[ωB97X-D3(BJ)] gaseous CF2BrCF2Br, name: 1,2-dibromotetrafluoroethane: C-Br bond length = 1.924 Å, C-F bond length = 1.336 Å, C-C distance = 1.554 Å
[ωB97X-D3(BJ)] gaseous CF2BrCF2Br⁺, doublet, cation of: 1,2-dibromotetrafluoroethane: C-Br bond length = 1.998 Å, C-F bond length = 1.309 Å, C-C distance = 1.565 Å